Simulation summary

1. rock-salt NiO, substitutional Sb impurity at the Ni site, 1 out of 16: vdW-DF2 (remark: not the ground state) density of states within about 0.4 eV of the Fermi energy 0.397 states/eV per atom, spin polarization near EF -31.05 %, total magnetic moment per cell 27.93 μ_B, largest single-site spin moment (m_max) 1.530 μ_B
2. Ti2S3 (#148), substitutional Co impurity at the Ti site (site 2 of 3), 1 out of 12: DFT (r2SCAN) density of states within about 0.4 eV of the Fermi energy 0.524 states/eV per atom, spin polarization near EF -6.52 %, largest single-site spin moment (m_max) 1.916 μ_B
3. SnSbTe3 (#2), neutral Sb-on-Sn antisite, supercell of 30 atoms: rVV10 density of states within about 0.4 eV of the Fermi energy 0.468 states/eV per atom
4. SnGe11 (Pm), neutral O interstitial, 24-atom cell: DFT-PBEsol density of states within about 0.4 eV of the Fermi energy 0.066 states/eV per atom
5. Ba4Sr5Ir (I4/mmm): DFT (r2SCAN) density of states within about 0.4 eV of the Fermi energy 1.074 states/eV per atom
6. InPd5Ge (#123), substitutional Cu impurity at the Pd site (12-fold site), 1 out of 20: optPBE-vdW density of states within about 0.4 eV of the Fermi energy 0.299 states/eV per atom
7. PtIrYSi2 (#129), neutral Si vacancy defect (4-fold site), supercell of 40 atoms: DFT (r2SCAN) density of states within about 0.4 eV of the Fermi energy 0.333 states/eV per atom
8. PtHf6Te2 (#157), neutral Hf-on-Te antisite, supercell of 27 atoms: DFT-PBEsol density of states within about 0.4 eV of the Fermi energy 0.698 states/eV per atom
9. BiAu4In2Sb (#25): BEEF-vdW density of states within about 0.4 eV of the Fermi energy 0.418 states/eV per atom, enthalpy of mixing ΔH_mix from the Pmma end members InAu2Bi and InAu2Sb -2.703 meV per atom
10. Nb2TaN3 (#44), neutral Ta vacancy defect, supercell of 24 atoms: r2SCAN-L density of states within about 0.4 eV of the Fermi energy 0.277 states/eV per atom
11. Nb4Ba3KO12 (#123), neutral Ba vacancy defect (site 3 of 3), supercell of 40 atoms: DFT (r2SCAN) density of states within about 0.4 eV of the Fermi energy 0.193 states/eV per atom
12. NiSb2 (#205), neutral Sb vacancy defect, supercell of 24 atoms: N12 density of states within about 0.4 eV of the Fermi energy 0.492 states/eV per atom